DFT results

Hf1 Rb4 Te4 in I-42m, No. 121, (110) slab, 15.7-Å-thick slab by DFT-r2SCAN => conduction band minimum below the vacuum level 1.71 eV
SrSiAs2 in I-42d, (110) surface, 5.0 Å film by PBEsol+D3(BJ) => conduction band minimum below the vacuum level 3.18 eV
Cs1 Na1 Po1 in P4/nmm, No. 129, (100) slab, 13.4-Å-thick slab by rSCAN => conduction band minimum below the vacuum level 2.20 eV
Nb1 O4 V1 in P-42$_1$m, No. 113, (100) slab, 4.7-Å-thick slab by vdW-DF => conduction band minimum below the vacuum level 5.15 eV
S1 Sc1 Se1 in P-1, No. 2, (100) slab, 7.4-Å-thick slab by AM05 => conduction band minimum below the vacuum level 3.62 eV
S4 Sn1 Zr1 in Pmc2$_1$, No. 26, two-dimensional structure, 1-layer-thick film by HSE06+D3 => conduction band minimum below the vacuum level 6.06 eV
Al2 As5 B2 Ga1 in R3m, No. 160, (11-20) slab, 7.5-Å-thick slab by DFT-HSE06 => conduction band minimum below the vacuum level 4.06 eV
Ag2 Ba2 Ca1 S4 in C2/m, No. 12, (010) slab, 8.1-Å-thick slab by vdW-DF-C09 => conduction band minimum below the vacuum level 2.38 eV
Al2 As1 In1 Sb2 in Imm2, No. 44, (100) slab, 10.8-Å-thick slab by DFT-HSE06 => conduction band minimum below the vacuum level 4.06 eV
Ge1 Hf1 O8 Sn2 in Immm, No. 71, (010) slab, 10.0-Å-thick slab by DFT-r2SCAN => conduction band minimum below the vacuum level 5.67 eV
ScInS2, (11-20) film, about 7 Å thick (on the ordered crystal's own axes), with Se for the outermost S by DFT-PBEsol => conduction band minimum below the vacuum level 3.75 eV
Cl4 Hg1 K2 in C2/m, No. 12, (001) slab, 6.9-Å-thick slab by DFT-HSE06 => conduction band minimum below the vacuum level 2.40 eV